Computed values

compound  symmetry  case  functional  remark  formation energy [eV per atom]  lab value
Hf2Mo3  R-3m  -  r2SCAN+SOC  doubtful: it includes the strain energy of another functional's geometry  -0.08  -
Mg3Y2Co2  Cmmm  -  r2SCAN+rVV10  doubtful: it includes the strain energy of another functional's geometry  -0.04  -
Zr5TaSiC3  P3m1  -  DFT (r2SCAN)  -  -0.61  -
Sc6S  P-31m  -  MS2  doubtful: it includes the strain energy of another functional's geometry  -0.50  -
La4GePTe2  Imma  Imma order with 62% unlike pairs  MACE-MPA-0 (machine-learned potential)  -  -1.47  -
Ti4SnSiN2  P-6m2  -  DFT (PBEsol)  -  -1.29  -
Nb2N (niobium subnitride)  I4_1/amd  -  PET-OMat-S (machine-learned potential)  -  -0.80  Nb2N (β, hexagonal, L'3 type, P63/mmc): formation enthalpy = -61.1 kcal/mol, or -0.883 eV/atom (298 K)
Zr6CuAuAl4  I4/mmm  -  DFT (r2SCAN)  -  -0.45  -
AuNiPd2  P3m1  -  PET-OMat-S (machine-learned potential)  -  0.05  -
Ca2CPNIBr  Pm  -  MACE-MPA-0 (machine-learned potential)  -  -1.13  -
PdNi2Cu2In  P3m1  -  r2SCAN-L  -  -0.04  -
Cu3AgHf2S4Se2  P1  -  DFT (LDA)  doubtful: it includes the strain energy of another functional's geometry  -0.70  -
MgBeHg2Te4  P3m1  -  DFT (PBEsol)  -  -0.28  -
Sc3CoPb3Ge2  P-62m  -  PET-OMat-S (machine-learned potential)  -  -0.22  -
Cd2ZnS2Se  Imm2  -  DFT (PBEsol)  -  -0.65  -
Mg2VO3  P-3m1  -  rSCAN  doubtful: a missing or small moment may come from starting with too little spin, or none  -2.63  -
Ir2Co8NiRh  C2  -  DFT (r2SCAN)  doubtful: it includes the strain energy of another functional's geometry  0.02  -
PdGeS3  C2/m  -  r2SCAN+rVV10  -  -0.49  -
V2MoSe8  Cmm2  -  DFT (r2SCAN)  -  -0.31  -
Ta2CrGe3C6  P3m1  -  DFT (PBEsol)  -  0.39  -
TiSe  P-6m2  -  PET-OMat-S (machine-learned potential)  -  -1.12  TiSe (phase not stated): formation enthalpy = -222 kJ/mol (298.15 K, provisional value, uncertainty 42 kJ/mol, phase homogeneity range uncertain, calorimetry)
CaMgMo2N6  P1  -  DFT (LDA)  doubtful: it includes the strain energy of another functional's geometry  -0.81  -
Sr2HfNbS6  P4/mmm  -  optB88-vdW  -  -1.85  -
Pt2Cu3Ag2  R3m  -  PET-OMAD-S (machine-learned potential)  -  -0.02  -